{"formula": "Mo4 S1 Se6 Te1", "sg": "P3m1, No. 156", "case": "neutral Se_i center, 48-atom cell, from the pure elements", "xc": "optB88-vdW", "remark": "doubtful: it includes the strain energy of another functional's geometry", "formation energy [eV]": 3.0}